Calculations on the Ni-Cu-Pb compound Ni₂CuPb in I4/mmm with DFT-PBEsol yield a Debye temperature from elastic constants of 254.9 K. With DFT (r2SCAN), we obtain for Li₂NaH₃I₂ClBr₃ in P1 a Debye temperature from elastic constants of 123.4 K.